First-principles data

Formula; Symmetry; expt.; Functional; Remark; Result
AlFeU; P-62m; -; r2SCAN; the crystal is unstable; energy given off in reacting with ice 4.20 eV per molecule
wurtzite-stannite ZnAg2GeS4; -; ZnAg2GeS4 (phase not stated): band gap = 2.5 eV (powder); HSE06; -; theoretical band gap 1.9 eV
FeNiOF3; Pmn2_1; -; r²SCAN+rVV10; -; formation energy -2.2 eV per atom
Cs8Te3; Pm-3m; -; r2SCAN; -; magnetic moment 0.0 μB per atom